First-principles data

With r2SCAN+U+rVV10, we obtain for lithium manganese titanium bromide (LiMnTiBr₆) (space group P-1) an energy of formation of -1.44 eV per atom.
Calculations on calcium lutetium silicide (CaLu₄Si₃) (space group P-6c2) with r²SCAN yield an energy of formation of -0.69 eV per atom.
With GGA-PBE, we obtain for praseodymium iron boride (PrFe₄B₄) (space group P4₂/n) an energy of formation of -0.42 eV per atom.
Experiment gives KN3 (I4/mcm) a formation enthalpy of -0.33 kcal/mol. With HSE, we obtain for tetragonal potassium azide an energy of formation of -0.06 eV per atom.
With r²SCAN, we obtain for praseodymium ruthenium phosphide (PrRu₂P₂) (space group I4/mmm) an energy of formation of -1.11 eV per atom.
With r²SCAN, we obtain for manganese palladium indium antimonide (Mn₂Pd₄InSb) (space group P4/mmm) an energy of formation of -0.51 eV per atom.
Calculations on cesium molybdenum bromide (Cs₃Mo₂Br₉) (space group R3m) with r²SCAN yield an energy of formation of -1.40 eV per atom.
With r2SCAN+rVV10, we obtain for (AsCl₃)(AsF₃) (space group P-1) an energy of formation of -1.58 eV per atom.
With r²SCAN, we obtain for cobalt platinum sulfide (CoPt₂S₄) (space group Fd-3m) an energy of formation of -0.40 eV per atom.
When ZnSO4 (Pnma) is measured, the formation enthalpy is -978.55 kJ/mol, or -1.6903 eV/atom (298 K). With r²SCAN, we obtain for ZnSO₄ (zinc sulfate) (space group P-1) an energy of formation of -1.53 eV per atom.
With HSE, we obtain for LuNiO₃ (lutetium nickelate) (space group P2₁/c) an energy of formation of -2.37 eV per atom.
Calculations on CsKSbCl₆ (space group P-1) with HSEsol yield an energy of formation of -1.46 eV per atom.
Calculations on thallium magnesium fluoride (Tl₂MgF₄) (space group I4/mmm) with r²SCAN yield an energy of formation of -2.74 eV per atom.
With r²SCAN, we obtain for CoNi₄Al₈ intermetallic (space group R-3m) an energy of formation of -0.52 eV per atom.
Calculations on MgIn₂Te₄ (magnesium indium telluride) (space group I-42m) with r2SCAN+rVV10 yield an energy of formation of -0.60 eV per atom.
With r2SCAN+rVV10, we obtain for K₃SbS₄ (potassium thioantimonate) (space group Cmc2₁) an energy of formation of -1.08 eV per atom.